C10H8ClN3 (P-1, No. 2) by r2SCAN+D3(BJ) => calculated min. direct gap 2.969 eV
C6H8I4Hg2N2 (P-1), at 2 GPa by r2SCAN+D4 => calculated min. direct gap 2.089 eV
BaZnO2 (P3121, No. 152) by WC => calculated min. direct gap 2.486 eV
CuNCO (P21/m, No. 11) by TPSSh => calculated min. direct gap 4.042 eV
RaAg2SiS4 (I222, No. 23), +3.6% shear strain between [010] and [001] by CAM-B3LYP => calculated min. direct gap 5.501 eV
36H-SiC (P3m1), +4.5% shear strain between [0001] and [11-20] by GFN1-xTB (tight binding) => calculated min. direct gap 2.826 eV; vs measured: unstrained SiC (cubic, F-43m): smallest direct gap 6.0 eV (300 K)
Pb4SnSe3Te2 (R-3m, No. 166) by HSE06 hybrid DFT => calculated min. direct gap 0.705 eV
YCuSnS3 (P21/m, No. 11), -1.5% biaxial strain in the (001) plane by DFT (PBEsol) => calculated min. direct gap 1.465 eV